- silanol-terminated SiO2(101) in the α-cristobalite structure, αOH = 4.9 OH/nm² (single silanols only), reaction O-AlMeCl* + H2O + H2O → O-AlCl(OH)* + CH4 + H2O (co-reactant's ligand exchange; following O-H* + AlMe2Cl → O-AlMeCl* + CH4; the grafted Al is bonded to one O and one OH of the surface), 1.63 nm² cell: r2SCAN+rVV10 Al-O bond length of the newly formed bond in the product 1.71 Å